First-principles data

PBEsol gives Ge₂Si₄V₂W (C2/m, No. 12) a formation energy of -0.4 eV/atom.
PET-OMat-S (machine-learned potential) gives AsCoRu (F4̄3m, No. 216) a shear modulus (Hill average) of 37.62 GPa, a Young's modulus (Hill average) of 106.0 GPa, an elastic constant C11 of 294.7 GPa, an elastic constant C12 of 143.4 GPa, an elastic constant C44 of 22.61 GPa and a Poisson's ratio (Hill average) of 0.409.
HSE06 gives bilayer nickelate La₃Ni₂O₆ a calculated band gap of 0.0 eV.
PBEsol predicts that Cu₂PbS₂Se (Cc, No. 9) has a lowest optical phonon at the zone centre (negative if imaginary) of 36.22 cm⁻¹.
HSE06 predicts that Mn5FeAu2N2 (I4/mmm) has a largest spin moment on one atom of 3.889 μB.
HSE06+D3 predicts that Br₂ISi (C2/m, No. 12) has an electron effective mass of 0.89 m_e.
r2SCAN predicts that Co₂Ni₃Ru (P3m1, No. 156) has a volume of 11 Å³/atom.
PBEsol predicts that GeSi₅ (P3̄m1, No. 164) (under uniaxial strain of +2% in the [0001] direction) has a volume of 21 Å³/atom.
HSEsol predicts that Ga₂HfZn (P4/mmm, No. 123) has a density of states within about 0.2 eV of the Fermi level of 0.221 states/eV per atom and a mean Fermi velocity of 10.04 10⁵ m/s.
r2SCAN predicts that Hf4MnPd3 (P4/mmm) (on the lattice of Ti4MnPd3) has a mean distance to the nearest neighbour of 2.676 Å and a mean distance from the Hf site to its first shell of neighbours of 2.784 Å.
LDA gives SSe₄TeZn₆ (P3m1, No. 156) (remark: doubtful: it includes the strain energy of another functional's geometry) a formation energy of -0.5 eV/atom.
LDA gives LiCoFeO3 (C2) a density of states within about 0.4 eV of the Fermi level of 0.762 states/eV per atom, a spin polarisation near the Fermi level of -16.78 % and a largest spin moment on one atom of 3.570 μB.
PBEsol predicts that Ni₇Pt (P4/mmm, No. 123) has a reflectance at 589 nm of 69.92 %, a refractive index at 589 nm of 2.340, an extinction coefficient at 589 nm of 4.467, a refractive index at 193 nm of 1.247 and an extinction coefficient at 193 nm of 1.945.
evGW0@r2SCAN gives HKP (P1, No. 1) (under uniaxial strain of +3% in the [100] direction) a calculated band gap of 4.1 eV.
PBEsol predicts that BiGaPt₂Zr₂ (I4̄2d, No. 122) has a volume of 21 Å³/atom.
PBEsol predicts that BaCe4Y4 (I4/mmm) (remark: without LO-TO splitting) has a highest zone-center phonon of 136 cm-1.